Compound	System	Method	Remark	Net s spin on the atom (in its PAW sphere) [electrons]	Net p spin on the atom (in its PAW sphere) [electrons]
a-InGaZnO4 (cooling rate 3 K/ps)	O atom (neighbours Ga at 1.86 Å (which has 4 O), Ga at 1.89 Å (3 O), Zn at 1.96 Å (4 O); 2.89 Å from the defect) at an O vacancy (charge +1; the missing O was bonded to 1 Ga and 2 Zn; nearest metals Ga at 1.8 Å, Zn at 2.1 Å, Zn at 2.1 Å, Zn at 3.2 Å and Zn at 3.5 Å)	LAK on r2SCAN geometries	a learned potential made the glass; this form is never the stable one in HSE06	0.008	0.052